{"compound": "SrPd2SiP", "space_group": "I4mm", "method": "LDA", "density of states N(E) averaged over approximately E_F ± 0.2 eV [states/eV per atom]": 0.441}
{"compound": "Cs2ScAlTe4", "space_group": "C2", "system": "(001) plane strained biaxially by +2%", "method": "r2SCAN", "calculated min. direct gap [eV]": 2.316}
{"compound": "Ga2Al2As3Sb", "space_group": "Cmm2", "system": "+2% uniaxial strain along [010]", "method": "GFN1-xTB (tight binding)", "remark": "without LO-TO splitting", "highest optical phonon frequency at Γ [cm^-1]": 330}
{"compound": "TiVMoIr", "space_group": "F-43m", "method": "PBEsol", "ρ(300 K) [micro-ohm cm]": 17}
{"compound": "AuPbCl3", "space_group": "Pm", "method": "r2SCAN", "density [g/cc]": 5.225, "⟨d_NN⟩ [Å]": 2.418, "cell parameter a [Å]": 5.471, "b lattice parameter [Å]": 4.465, "c [Å]": 6.997, "β angle of the conventional unit cell [°]": 108.3}
{"compound": "Mo2PtNi", "space_group": "Pmmm", "method": "PBEsol", "heat of formation [eV/atom]": -0.2}
{"compound": "NaAgCl2", "space_group": "P-4m2", "method": "PBEsol", "heat of formation [eV/atom]": -1.1}
{"compound": "Mg2CdZnO4", "space_group": "Cm", "method": "BLYP+D3", "heat of formation [eV/atom]": -2.2}
{"compound": "Li4CdN2", "space_group": "R-3m", "method": "PBEsol", "atomic volume [Å3/atom]": 11}
{"compound": "Ba2MgTe2F2", "space_group": "P-4m2", "method": "r2SCAN", "min. optical phonon freq. at Γ (imag. as negative) [cm^-1]": 61.98}
{"compound": "La2S3", "space_group": "R-3c", "method": "rMS-RPBEl", "calculated min. direct gap [eV]": 3.073, "expt.": "La2S3 (γ, Th3P4-defect structure, I-43d): optical gap = 2.8 eV"}
{"compound": "Sn2GePb5", "space_group": "Cmm2", "system": "(001) plane strained biaxially by +2%", "method": "HSE06", "atomic volume [Å3/atom]": 38}
{"compound": "LaNi5Al2", "space_group": "I4/mmm", "method": "PBEsol", "remark": "without LO-TO splitting", "highest optical phonon frequency at Γ [cm^-1]": 387}
{"compound": "Mg3Zn3S2Te3Se", "space_group": "Cm", "method": "r2SCAN", "atomic volume [Å3/atom]": 26}
{"compound": "PdAl2", "space_group": "Fm-3m", "method": "HSE12", "remark": "without LO-TO splitting", "highest optical phonon frequency at Γ [cm^-1]": 279}
{"compound": "Sc2AlF9", "space_group": "P-3m1", "method": "HSE06", "calculated VBM–CBM gap [eV]": 8.9}
{"compound": "Ag2ZnPbSe4", "space_group": "I-4", "method": "LDA", "heat of formation [eV/atom]": -0.2}
{"compound": "CoPdGe4", "space_group": "R-3m", "system": "(0001) plane strained biaxially by -3%", "method": "PBEsol", "min. optical phonon freq. at Γ (imag. as negative) [cm^-1]": 66.74}
{"compound": "BaFe2C2", "space_group": "I4/mmm", "method": "MS1", "atomic volume [Å3/atom]": 14}
{"compound": "CuTlO2", "space_group": "R-3m", "method": "LDA", "min. optical phonon freq. at Γ (imag. as negative) [cm^-1]": 104.5}
{"compound": "SiSH2", "space_group": "Cm", "method": "AFQMC", "energy of cohesion [eV/atom]": 3.163}
{"compound": "Ba3SrZn4O8", "space_group": "Pm", "method": "r2SCAN", "atomic volume [Å3/atom]": 15}
{"compound": "Ba2TaS2Se2", "space_group": "I4/mmm", "method": "r2SCAN", "atomic volume [Å3/atom]": 27}
{"compound": "In2GaAsPSb", "space_group": "Cm", "system": "shear strain of +3.38% between the [100] and [010] directions", "method": "HISS", "calculated VBM–CBM gap [eV]": 0.9}
{"compound": "Zr3SSe5", "space_group": "P3m1", "system": "(0001) plane strained biaxially by +1%", "method": "rVV10", "remark": "without LO-TO splitting", "highest optical phonon frequency at Γ [cm^-1]": 289}
{"compound": "CrB-type VB", "method": "PBEsol+DMFT", "largest long-lived d-shell local moment in the paramagnetic state [μ_B]": 0.074, "maximum instantaneous local moment of a d shell [μ_B]": 1.761, "quasiparticle mass enhancement": 1.178}
{"compound": "TaAg2Cu3", "space_group": "P4mm", "system": "P = 16 GPa", "method": "PBEsol", "min. optical phonon freq. at Γ (imag. as negative) [cm^-1]": 89.74}
{"compound": "Zr2TeS", "space_group": "Pmc2_1", "method": "LDA", "remark": "doubtful: the cell and its end members may not have kept one structure", "ΔE_mix vs. Pnma ZrTe and Pnma ZrS [meV/atom]": 167.8}
{"compound": "WSi", "space_group": "P4/nmm", "system": "[100] axis strained by +2%, remaining dimensions unchanged", "method": "HSE06", "remark": "without LO-TO splitting", "highest optical phonon frequency at Γ [cm^-1]": 389}
{"compound": "BaBi2S4", "space_group": "R-3m", "method": "B3LYP", "calculated VBM–CBM gap [eV]": 2.1}
{"compound": "Ta6NiPt", "space_group": "Pm-3", "method": "LDA", "atomic volume [Å3/atom]": 16}
{"compound": "CaTlO6I", "space_group": "P312", "method": "PBEsol", "remark": "without LO-TO splitting", "highest optical phonon frequency at Γ [cm^-1]": 671}